DFT results

1. TaRh5Ga4 in P4/mmm, Cd substituting for Ga (site 2 of 2), 1 in 16: r2SCAN density of states within about 0.4 eV of the Fermi level 0.343 states/eV per atom
2. Rh6Ni5 in P-1: HSE06 density of states within about 0.4 eV of the Fermi level 0.519 states/eV per atom, spin polarisation near the Fermi level -14.36 %, largest spin moment on one atom 1.191 μB